DFT results

DFT (r2SCAN) gives Pd₆MoMg in P4/mmm a density of states within about 0.4 eV of the Fermi energy of 0.542 states/eV per atom.

r2SCAN+D3(BJ)-ATM predicts that neutral Nᵢ in Ba₄NaB₃N₆ in Im3̄m (simulation box of 28 atoms) has a net spin magnetisation per cell of 1 μ_B and a largest on-site spin moment of 0.290 μ_B.